With PBE+U, we obtain for monoclinic Ni₂FeNa₄O₆ in No. 12 a highest spin moment of any atom of 2.950 Bohr magnetons.
With DFT-LDA, we obtain for orthorhombic Ti₂Cr₂AgCuS₈ in No. 44 (+3% uniaxial strain along [100]) a highest spin moment of any atom of 2.597 Bohr magnetons.